Computed values

[PET-OMat-S (machine-learned potential)] cubic Ca₄Ni (Pm3̄m): VRH shear modulus G = 16.04 GPa, Hill Young's modulus EH = 39.44 GPa, elastic constant C11 = 52.18 GPa, elastic constant C12 = 10.38 GPa, elastic constant C44 = 13.42 GPa, Poisson's ratio (Voigt–Reuss–Hill average) = 0.230
[GGA-PBEsol] tetragonal Rh₃Si (P4/mmm): lowest optical phonon frequency at Γ (imaginary shown as negative) = 102.0 cm-1
[SCAN] AlInGa2O6 (Cm): electron effective mass = 0.27 mₑ
[HSE] orthorhombic BaMgO₂ (Cmcm): calculated energy band gap = 4.7 eV
[HSE] FeRu3Pt4 (I4/mmm) (remark: not the ground state; doubtful): E_form = -0.1 eV per atom
[r²SCAN] tetragonal YGaO₂Se (P4mm): volume per atom = 16 Å3/atom
[HSE] trigonal LiRhS₂ (P3̄m1): calculated energy band gap = 1.9 eV
[DD-RSH-CAM] trigonal ZrSiC₂ (P3m1): calculated energy band gap = 1.4 eV
[OFR2] trigonal ZrSn₂O₆ (P3̄1m): calculated energy band gap = 3.3 eV
[r²SCAN] tetragonal TiNbO₄ (I4̄m2), uniaxial strain ε = +1% along [001]: DOS within ~0.2 eV of EF = 0.417 states/eV per atom, spin polarization near the Fermi level = 76.53 %, maximum local spin moment = 0.440 μ_B, E_strain = 0.483 meV/atom, σ_uniaxial (tensile > 0) = 1.124 GPa
[SevenNet-0 (machine-learned potential)] CdLa3Y2 (P4/mmm): E_form = -0.1 eV per atom
[r²SCAN] tetragonal CuSc₂InN (P4/mmm): bulk resistivity at room temperature = 20 micro-ohm cm